Simulation summary

At the mTASK level, the neutral In_P defect (site 5 of 6) in In₂Ga₂P₃As [P3m1] (48-site supercell) (remark: doubtful) shows a net spin magnetic moment per cell of 0.250 μ_B and a largest atomic spin magnetic moment of 0.029 μ_B.

At the r2SCAN+D3(BJ) level, the Br_Te defect (next to 2 Sb and 1 Sc) in ScSbSe₂Te [P1] (1 out of 6) shows a substitution energy of 0.07 eV.

At the r²SCAN level, the Hf_Y defect (3-fold site) in Y₅Ir₂Ga [Fmmm] (1 out of 20) shows a lattice constant a of 10.86 angstrom, a b-axis lattice constant of 10.88 angstrom, a lattice constant c of 13.15 angstrom, an average distance from the dopant site to its 3 nearest neighbors of 2.696 angstrom and a relative change in volume per atom of -1.153 %.

At the r²SCAN level, the Cl_Se defect (site 3 of 3) in a sheet of ordered ZrS₀.₅Se₁.₅ (1 out of 18) shows a lattice constant a of 3.766 angstrom, a b-axis lattice constant of 6.524 angstrom, a thickness between the outermost atoms of 3.227 angstrom, an average distance from the dopant site to its 3 nearest neighbors of 2.737 angstrom and a per-atom area change ΔA/A0 of -0.713 %.

According to MACE-MPA-0 (machine-learned potential), Rb₂NaAs [P6₃/mmc] has a Voigt–Reuss–Hill shear modulus of 7.25 GPa, an E_VRH of 17.97 GPa, a c11 of 28.74 GPa, a c12 of 12.47 GPa, a c13 of 6.95 GPa and a c33 of 10.20 GPa.

According to GGA-PBEsol, the (0001) surface plane of Mg₂Sc₂Ag₃ [R3̄m] (21.3 Å thick film) has a D(E) averaged from about 0.2 eV below to about 0.2 eV above EF of 0.640 states/eV per atom.

According to rVV10, a neutral Fe vacancy in K2FeO6I [Fm-3m] (40-atom cell) (remark: not the ground state; doubtful: the moment doesn't fit the electron count, so bands are partly filled on this k-mesh) has a net spin magnetic moment per cell of 17.14 μ_B and a largest atomic spin magnetic moment of 3.758 μ_B.

According to GGA-PBEsol, LiGaSe2 [I-42d] has a S-wave velocity of the polycrystalline material of 1.983 km s⁻¹ and a Debye temperature (elastic) of 231.3 K.

At the TASK level, the (112̄0) surface plane of ScInSe₂ [R3̄m] (5.8 Å thick film) shows a computed band-gap energy of 1.05 eV.

According to GGA-PBEsol, the neutral V_Fe defect (site 1 of 4) in Ti₃Fe₈Al [P3m1] (36-atom supercell, elemental reference states) has an E_f of 2.48 eV.

At the GGA-PBEsol level, Sn₃Si₆C [Imm2] shows a formation enthalpy of 0.35 eV/atom.

At the SCAN level, the (10-10) surface of Ba2SrS3 [P-3m1] (7.6 Å film) shows an IP of 4.97 eV.

According to GGA-PBEsol, the neutral Nᵢ defect in Ti₄SnN₂O [P6̄m2] (32-site supercell) has a D(E) averaged from about 0.4 eV below to about 0.4 eV above EF of 0.468 states/eV per atom.

At the r2SCAN+rVV10 level, the Cd_Lu defect in pyrochlore Lu₂Sn₂O₇ (1 out of 8) shows a substitution energy of 8.47 eV.

According to r²SCAN, the neutral V_O defect (next to 2 Mg and 2 Ni) in MgNi₂O₅ [C222₁] (32-atom supercell, elemental reference states) has an E_f of 3.25 eV.

According to RPA@r2SCAN, MgFeO₂ [P4/mmm] has an E_mix (ref. FeO and MgO, both Fm3̄m) of 44.82 meV atom⁻¹.